Calculated properties

When a neutral nitrogen interstitial ($\mathrm{N_{i}}$) in yttrium scandium zirconium nitride (Y$_2$ScZr$_3$N$_6$) [C2/m, monoclinic] (supercell of 36 atoms) is calculated with r²SCAN, the D(E) averaged from about 0.4 eV below to about 0.4 eV above E$_F$ is 0.239 states/eV per atom. When huntite-type EuAl$_3$B$_4$O$_{12}$ is calculated with BEEF-vdW, the D(E) averaged from about 0.4 eV below to about 0.4 eV above E$_F$ is 0.430 states/eV per atom, the spin polarization near E$_F$ is 77.98 % and the largest local magnetic moment (spin contribution) is 6.075 μ_B.